crystal	space group	method	mean Ta–neighbor distance (8 nearest neighbors) [Å]
TaWNb8	P-1	DFT (PBEsol)	2.842
orthorhombic ordered Ta₁.₅Nb₁.₅S₂	Amm2	r2SCAN+D3(BJ)	2.701